* InGaZnO4 (amorphous, quench rate = 3 K/ps), O atom (bonded to 1 In, 2 Ga and 1 Zn at 1.84 to 2.26 Å), defect-free, quenched sample 7: r2SCAN (remark: such values missed their lab check; a learned potential made the glass) nuclear quadrupole coupling constant C_Q of ¹⁷O 2.06 MHz, asymmetry parameter of the nuclear quadrupole interaction 0.66